Computed values

ringwoodite (magnesium orthosilicate), Bi at the Mg position (Bi_Mg), 25% Bi by SCAN -> total spin moment per cell 1 Bohr magnetons, largest atomic spin magnetic moment 0.444 Bohr magnetons
AlNiS2 (#122), (110) surface plane, 7.3 Å film by DFT (r2SCAN) -> theoretical E_gap 0.77 eV
Ag2S2SeSn (#36), (100) surface plane, 12.2 Å film by DFT (LDA) -> electron affinity (EA) 4.72 eV
Cu2PdTi2 (#129), (110) surface plane, 9.0 Å film by DFT-PBEsol -> electron work function 4.52 eV
MgHfN2 (R-3m) by DFT-PBEsol -> average volume per atom 11.0 A^3/atom
Al4As2CdP2S (#6) by MS0 (remark: doubtful: it includes the strain energy of another functional's geometry) -> heat of formation -0.72 eV/atom
BiTe4Tl5 (#12) by hybrid DFT (HSE06) -> heat of formation -0.31 eV/atom
CrFe4Ir (#216) by hybrid DFT (HSE06) -> density of states within about 0.4 eV of the Fermi energy 0.600 states/eV per atom, spin polarisation of the electronic states near the Fermi level -10.82 %, largest atomic spin magnetic moment 3.608 Bohr magnetons